Simulation summary

| crystal | symmetry | system | functional | remark | result |
|---|---|---|---|---|---|
| MgZn5Se6 | Pmm2 | - | DFT (r2SCAN) | - | a-axis lattice constant 4.037 Å; b-axis length 12.13 Å; c-axis lattice parameter 5.712 Å |
| GeCS4 | I-4 | - | DFT (PBEsol) | - | calculated largest spacing between adjacent energy levels near the Fermi level 1.606 eV; calculated E_LUMO − E_HOMO 1.606 eV |
| CoFe | - | film, in (110) orientation,, around 10 angstroms thick, outermost iron swapped out for hafnium | DFT (PBE) | - | magnetic moment per atom 1.36 μB per atom |
| Ba3C | P-31m | neutral Ba vacancy, 24-atom cell, Ba-rich | DFT (PBE) | - | defect formation enthalpy ΔHf 1.31 eV |
| InAlAsP | P3m1 | neutral P-on-Al antisite, 36-atom cell | HSE06@PBE | - | calculated largest spacing between adjacent energy levels near the Fermi level 0.718 eV; calculated E_LUMO − E_HOMO 0.718 eV |
| B2 YRh | Pm3̄m, no. 221 | Ir-on-Rh substitution, with 12.5% iridium | DFT (PBEsol) | doubtful: the k-mesh, or the interpolation on it, may be too coarse | DOS within ~0.4 eV of EF 0.482 states/eV per atom |
| ZrTiSi2 | Pmn21 | (100) surface, 5.6 Å film | DFT (r2SCAN) | doubtful: it includes the strain energy of another functional's geometry | surface energy σ 1.88 J/m2 |
| ScAlCTe | R3m, no. 160 | (112̄0) surface, 3.8 Å thick film | DFT (PBEsol) | - | electron affinity (EA) 3.70 eV |
| B₂NP | P3m1, no. 156 | (112̄0) surface, 7.2 Å thick film | HSE06@PBE | - | ionization energy 5.23 eV |
| Pt₃SeS₅ | P3m1, no. 156 | - | PBE+D3(BJ) | - | a-axis lattice constant 3.609 Å; c-axis lattice parameter 14.10 Å |
| ScAl₂In₃N₆ | Cm, no. 8 | - | DFT (PBEsol) | doubtful | total (electronic + ionic) dielectric constant 11.6 |
| Ir₂Co₃ | Immm, no. 71 | (001) surface, 19.4 Å thick film | BLYP | - | workfunction 4.01 eV |
| Li2PdO2 | Immm | (010) surface, 5.7 Å film | DFT (PBE) | - | calculated min. direct gap 1.256 eV |
| PbSO₃ | P2₁/m, no. 11 | (010) surface, 10.6 Å thick film | MACE-MPA-0 (machine-learned potential) | - | surface energy σ 0.23 J/m2 |
| Ta₂V | I4/mmm, no. 139 | neutral vacancy on the vanadium sublattice, 27-atom simulation cell, Ta-rich chemical potentials | DFT (PBEsol) | - | defect formation enthalpy ΔHf 2.44 eV |
| TaCu | R3̄m, no. 166 | (112̄0) surface, 9.7 Å thick film | DFT (PBEsol) | - | calculated Eg 0.00 eV |